[r2SCAN] LiCaO [P4/nmm]: contrast of the reflectance between polarisations at 633 nm = 22 points, redness a* less yellowness b* = 24
[r2SCAN] Fe2Ge [P-62m]: volume = 12.5 Å³ per atom
[r2SCAN] PbTaS3 [Pnma]: bulk modulus = 36 GPa
[r2SCAN] ErZr2TaRu4 [P4/mmm]: bulk modulus = 192 GPa
[phonons alone in PBEsol, at 300 K] LiTi3N4 [Pm-3m]: mean free path of electrons at 300 K = 8.2 nm
[r2SCAN+rVV10] CdZnInSbTe2 [Cc]: density = 5.72 g/cm³, energy above competing phases = 35 meV/atom, cohesive energy = 2.63 eV/atom
[PBEsol] Pt6SbAsTe2 [R3m]: resistivity at 300 K of a square wire 8 nm wide, with spin-orbit coupling = 31.3 μΩ cm
[r2SCAN+rVV10] Ba2LaAg5Se6 [C2/m]: bulk modulus = 51 GPa
[self-consistent phonons (a learned potential corrected by r2SCAN+rVV10, on DFT's structure as the potential relaxed it when warm)] MgCdI4 [I-4], temperature: 300: lowest static frequency in the superlattice at 300 K by SCPH in a potential corrected to r2SCAN = 16 cm⁻¹, static frequency of the softest mode that doubles the cell at 300 K by SCPH in a potential corrected to r2SCAN = 22 cm⁻¹, static frequency of the lowest optical mode at Γ at 300 K by SCPH in a potential corrected to r2SCAN = 38 cm⁻¹, static frequency of the lowest optical mode at Γ, if it's polar, at 300 K by SCPH in a potential corrected to r2SCAN = 38 cm⁻¹, anharmonicity σ at 300 K by SCPH in a potential corrected to r2SCAN+rVV10 = 0.30, vibrational free energy at 300 K by SCPH in a potential corrected to r2SCAN = -76.4 meV per atom
[HSE06] K10Zn4Ge4S17 [I-4m2]: volume = 27.2 Å³ per atom
[r2SCAN+rVV10] ZnBe3Se4 [I-42m]: density = 4.63 g/cm³, energy above competing phases = 14 meV/atom, cohesive energy = 3.92 eV/atom
[r2SCAN+U] SmCuO2 [R-3m] (remark: 4f levels left out): calculated band gap = 3.30 eV